Computed values

Compound & Symmetry & Case & Functional & Result \\
\hline
rhombohedral Bi₅Ga₃Cl₁₂ & R3̄c & - & r²SCAN+rVV10 & bulk modulus divided by modulus of rigidity 3.61; longitudinal speed of sound 2.41 km/s; shear sound velocity 1.09 km/s; average sound velocity 1.22 km/s; Debye temp. 118 K; glass limit of κ_lat 0.27 W/m-K \\
hexagonal Zr₅Sn₃N & P6₃/mcm & - & DFT (r2SCAN) & unscreened free-carrier plasma energy ħω_p 2.51 eV; lowest principal unscreened plasma frequency 2.15 eV; lowest plasmon frequency 16.73 eV; α_s (opaque sample) 50 %; daylight transmission at 10 nm thickness 25 %; spectral extent of optical hyperbolicity 0.00 eV \\
rhombohedral Li₈YO₆ & R3̄ & - & DFT (r2SCAN) & closest Li–O contact distance 1.88 angstrom; closest Y–O contact distance 2.25 angstrom \\
tetragonal CaCoBN & P4/nmm & - & DFT (r2SCAN) & ε_2^inter(0.5 eV) 51; ε_2^inter(0.75 eV) 23; ε_2^inter(1 eV) 10; ε_2^inter(1.25 eV) 7.9; ε_2^inter(1.5 eV) 7.9; ε_2^inter(2 eV) 9.2 \\
monoclinic RbPaGeO₅ & C2/c & - & DFT (r2SCAN) & ⟨V_Bader⟩(Rb) 24.8 Å³; ⟨V_Bader⟩(Pa) 16.1 Å³; ⟨V_Bader⟩(Ge) 8.4 Å³; ⟨V_Bader⟩(O) 17.1 Å³ \\
orthorhombic Sr₂GaGe & Amm2 & - & DFT (r2SCAN) & ε_2^inter(3 eV) 12; ε_2^inter(5 eV) 5.2 \\
Ca2Ir2Sn2B & C2/m & 119Sn Mössbauer spectrum & DFT (r2SCAN) & Sn isomer shift relative to CaSnO₃ or SnO₂ 1.79 mm/s; Mössbauer quadrupole splitting of tin -1.32 mm/s; tin electric field gradient (V_zz) 14.7 ×10²¹ V/m²; quadrupole asymmetry parameter for tin 0.72 \\
orthorhombic Cu₂ZnSnTe₂Se₂ & Fmm2 & - & r²SCAN+rVV10 & bulk elastic modulus 60 GPa \\
monoclinic KBiP₂S₆ & P2₁ & - & DFT (r2SCAN) & C44 14.6 GPa; C55 10.7 GPa; C66 10.1 GPa; C15 0.4 GPa; C25 0.4 GPa; C35 4.7 GPa \\
triclinic C₃₂H₁₈F₄ & P1̄ & - & r²SCAN+rVV10 & formation energy relative to the convex hull 193 meV per atom; cohesion energy 5.55 eV atom⁻¹; crystal density 1.54 g cm⁻³ \\
cubic Mg₂₃Ga₆ & Fm3̄m & - & DFT (r2SCAN) & absorption cross section per particle volume (C_abs/V) for a small sphere immersed in water, 400 to 700 nm 8.8 μm²/μm³; absorption cross section per particle volume (C_abs/V) for a small sphere immersed in water, 700 to 1350 nm 2.6 μm²/μm³ \\
monoclinic SrSn(PO₄)₂ & C2/c & - & r²SCAN shifted to the HSE06 gap & refractive index extrapolated to infinite wavelength 1.64; optical dielectric constant 2.70; optical constant n at 589 nm 1.66; Δn (long-wavelength limit) 0.034; birefringence Δn at 589 nm 0.036; V-number 69 \\
trigonal ZrNi₂P₂ & P3̄m1 & - & DFT (r2SCAN) & real dielectric function ε_1(633 nm) 2.2; imaginary permittivity ε″ at 633 nm 14 \\
orthorhombic SrZn₂GaAl & Imm2 & - & DFT (r2SCAN) & unscreened free-carrier plasma energy ħω_p 5.68 eV; lowest principal unscreened plasma frequency 5.59 eV; lowest plasmon frequency 12.36 eV; α_s (opaque sample) 40 %; daylight transmission at 10 nm thickness 19 %; spectral extent of optical hyperbolicity 0.00 eV \\
triclinic C₁₀H₁₆O₄ & P1̄ & - & r²SCAN+rVV10 & closest H–O contact distance 0.98 angstrom; closest C–H contact distance 1.09 angstrom; closest C–O contact distance 1.40 angstrom; first-neighbor distance r(C–C) 1.52 angstrom \\
Ti2RhCu & I4/mmm & - & DFT (r2SCAN) & ε_2^inter(3 eV) 14; ε_2^inter(5 eV) 12 \\
La3AsSe6 & Cmc21 & - & r²SCAN+rVV10 & density of states effective mass for electrons 2.0 m₀; effective density of states for electrons at T = 300 K 7.1e+19 per cm³; energy offset of the second conduction band from the first 0.17 eV; hole effective mass m_h* 1.1 m₀; hole density-of-states effective mass 1.8 m₀; N_v at 300 K 6.3e+19 per cm³ \\
tetragonal CaYSb & I4/mmm & - & r²SCAN+rVV10 & density of states at the Fermi level 0.54 per eV per atom \\
Ca6N3Br2F & P-3m1 & - & DFT (r2SCAN) & density of states effective mass for electrons 0.65 m₀; effective density of states for electrons at T = 300 K 1.3e+19 per cm³; energy offset of the second conduction band from the first 0.97 eV; hole effective mass m_h* 6.2 m₀; hole density-of-states effective mass 24 m₀; N_v at 300 K 2.9e+21 per cm³ \\
orthorhombic Sc₂ZrGa₄ & Immm & - & DFT (r2SCAN) & 3d-projected electron count per Sc site in the occupied bands 1.8; Sc 3d-band center vs. E_F (occupied states) -1.46 eV; 4d-projected electron count per Zr site in the occupied bands 3.0; Zr 4d-band center vs. E_F (occupied states) -1.71 eV; 4s-projected electron count per Ga site in the occupied bands 1.0; Ga 4s-band center vs. E_F (occupied states) -7.02 eV \\
monoclinic C₄H₂KN₃O & P2₁/c & - & r²SCAN+rVV10 & C46 0.2 GPa \\
orthorhombic NaIO₂F₂ & Cmcm & - & r²SCAN shifted to the HSE06 gap & refractive index extrapolated to infinite wavelength 1.69; optical dielectric constant 2.85; optical constant n at 589 nm 1.72; Δn (long-wavelength limit) 0.212; birefringence Δn at 589 nm 0.231; V-number 36 \\
SrAu12 & I4/mmm & - & DFT (r2SCAN) & cell volume per atom 19.4 Å³/atom \\
monoclinic BiZrS₂ & C2/c & - & DFT (r2SCAN) & ε_2^inter(0.5 eV) 23; ε_2^inter(0.75 eV) 26; ε_2^inter(1 eV) 13; ε_2^inter(1.25 eV) 10; ε_2^inter(1.5 eV) 6.8; ε_2^inter(2 eV) 6.8 \\